| crystal | symmetry | system | method | result |
|---|---|---|---|---|
| TiW | Cmmm, orthorhombic | uniaxial strain ∥ [001]: +3.6%, transverse dimensions constant | DFT (PBE) | DOS near EF (about ±0.2 eV) 1.500 states/eV per atom; average Fermi velocity 3.740 10⁵ m/s; strain energy per atom 16.48 meV/atom; σ_uniaxial (tensile > 0) 9.396 GPa |
| Co4Ni3 | I4/mmm, tetragonal | - | MACE-MPA-0 (machine-learned potential) | lowest zone-center optical phonon frequency (negative if imaginary) 98.28 cm-1 |
| Al2O6SrZr | R32, rhombohedral | - | DFT (PBE) | atomic volume 10.5 Å^3/atom |
| N5Nb2TaZr2 | R3m, rhombohedral | - | AM05 | theoretical band gap Eg 0.00 eV |